clean NiSi(010) (Pnma setting, b the shortest axis), surface Si atom (bonded to 4 Ni, and to C of the adsorbate; level with the adsorbate-free surface's top heavy atom) beside reacted CF3 (split into CF2 (on Si) and F (on Si)), surface coverage 0.89 nm⁻²
functional: r²SCAN+rVV10
remark: the thin slab distorts; the surface is metastable, as it has a lower form; other products may be lower
shortest bond length Si-Ni: 2.31 Å
longest bond length Si-Ni: 2.36 Å
bond length Si-C (to the adsorbate): 1.99 Å